Calculated properties

Within rev-vdW-DF2, MoF6 adsorbed on Si-terminated Mo3Si(110) precovered with 17.7 Mo per nm² (1.35 nm² cell) (remark: it may split as it lands) is found to have a shortest bond from adsorbate Mo to surface Mo of 2.97 Å, a shortest bond from adsorbate F to surface Mo of 1.99 Å and a longest Mo-F bond length within the adsorbate of 2.28 Å.